DFT results

r2SCAN with HSE06 band edges run on BiO3Y [R3c], Y monovacancy, in the growth that favours it most finished: formation energy with Fermi level in mid gap = 1.15 eV